Computed values

Task: estimate the GLLB-SC result for orthorhombic GeSi₅ (C222, #21).
Answer: computed band gap 0.83 eV

Task: estimate the HSE06+D3 result for AsCl5 (P63/mmc) (on the lattice of SbCl5).
Answer: computed band gap 2.89 eV